Computed values

We ran rVV10 on Pd3TeSe5 [P3m1] (on the lattice of Pt3TeSe5) and found that its DOS near EF (about ±0.2 eV) is 0.501 states/eV per atom.

We ran r²SCAN on SrThBr6 [No. 148] ((0001) in-plane biaxial strain of -1%) and found that its volume is 37.6 Å³/atom.

We ran r²SCAN on Pb2CdS2Se [P1] and found that its volume is 27.0 Å³/atom.

We ran evGW0@r²SCAN on MgZn3S2Se2 [No. 160] (+1% axial strain in the [0001] direction) and found that its calculated minimum vertical band gap is 3.034 eV.

When Pt3TeSe5 [No. 156] is calculated with r²SCAN+D3(BJ), the volume is 21.4 Å³/atom.

When InMoO4F [No. 12] (P = 3 GPa) is calculated with r²SCAN, the lowest optical-branch frequency at the BZ center (negative for an imaginary mode) is 18.28 cm-1, the average high-frequency dielectric constant is 3.235 and the polarization-averaged long-wavelength refractive index is 1.798.

When SrAuCuSi2 [No. 119] (-1.6% axial strain in the [001] direction) is calculated with PBEsol, the DOS near EF (about ±0.2 eV) is 0.315 states/eV per atom, the energy relative to the unstrained structure is 1.765 meV/atom and the tension-positive uniaxial stress is -2.006 GPa.

We ran SevenNet-l3i5 (machine-learned potential) on ZrRuRhGa [No. 216] and found that its bulk modulus K is 201 GPa.

We ran r²SCAN on TiMo2Si2C5 [No. 160] ((0001) in-plane biaxial strain of -2%) and found that its volume is 11.5 Å³/atom.

We ran PBEsol on Hf2Ru [No. 139] and found that its intrinsic resistivity at 300 K is 23.1 μΩ·cm.

When TiPd2Sn [No. 139] is calculated with r²SCAN, the volume is 16.5 Å³/atom.

We ran r²SCAN on Sc2S [No. 129] ((100) in-plane biaxial strain of -0.75%) and found that its DOS near EF (about ±0.2 eV) is 0.692 states/eV per atom, its energy relative to the unstrained structure is 0.870 meV/atom and its average of the two in-plane principal stresses (tension taken as positive) is -0.966 GPa.